Simulation summary

DFT (r2SCAN) predicts that WNbSe₄ (P6̄m2, hexagonal) has a width of the clear window above the lowest plasmon of 0.03 eV, a width of the hyperbolic range of photon energy of 0.23 eV, a chroma C* of 8, a lightness L* of 66, a redness a* of -1 and a yellowness b* of -8.
DFT (r2SCAN) predicts that CrCa₃S₅ (P6₃/mcm, hexagonal) has a width of the clear window above the lowest plasmon of 0.00 eV, a width of the hyperbolic range of photon energy of 1.16 eV, a chroma C* of 6, a lightness L* of 55, a redness a* of -4 and a yellowness b* of -5.